First-principles data

At the r2SCAN meta-GGA level, CrFe2Al (P4/mmm) (remark: doubtful: the cells may be in different spin or electronic states, so their differences needn't come from the stated change) shows a DOS near E<sub>F</sub> (about ±0.4 eV) of 0.702 states/eV per atom, a spin polarization near the Fermi level of 78.15 % and a largest atomic spin magnetic moment of 1.451 μ_B. At the rVV10 level, PtTa<sub>2</sub>Te<sub>5</sub>Se (#8) shows a DOS near E<sub>F</sub> (about ±0.4 eV) of 0.262 states/eV per atom and a PtTa<sub>2</sub>Se<sub>6</sub>–PtTa<sub>2</sub>Te<sub>6</sub> mixing energy (C2/m endmembers as reference) of 6.481 meV atom⁻¹. At the HSE06 hybrid DFT level, P substituting for N in Sr2N2I (C2/c) (1 in 12) (remark: doubtful: the cells may differ in a second way, such as a distortion that only some of them made, so their differences needn't come from the stated change) shows a DOS near E<sub>F</sub> (about ±0.4 eV) of 0.126 states/eV per atom. According to HSE06 hybrid DFT, Mg<sub>2</sub>WPd<sub>9</sub> (#123) has a DOS near E<sub>F</sub> (about ±0.4 eV) of 0.373 states/eV per atom. At the HSE06 hybrid DFT level, In<sub>Ge</sub> in Mg<sub>2</sub>YCu<sub>2</sub>Ge<sub>2</sub> (#166) (1 out of 8) shows a DOS near E<sub>F</sub> (about ±0.4 eV) of 0.190 states/eV per atom. According to HSE06 hybrid DFT, F<sub>i</sub><sup>×</sup> in BaAg<sub>2</sub>ZnF<sub>8</sub> (#2) (cell size N<sub>atoms</sub> = 36) has a DOS near E<sub>F</sub> (about ±0.4 eV) of 0.350 states/eV per atom. At the HSE06 hybrid DFT level, Pt substituting for Au in Nb6RhAu (Pm-3) (1 in 4) shows a DOS near E<sub>F</sub> (about ±0.4 eV) of 0.763 states/eV per atom. According to HSE06+D3(BJ), Al<sub>Sn</sub> (site 1 of 4) in Sn<sub>4</sub>S<sub>3</sub>SeTe<sub>4</sub> (#156) (1 out of 12) has a DOS near E<sub>F</sub> (about ±0.4 eV) of 0.196 states/eV per atom.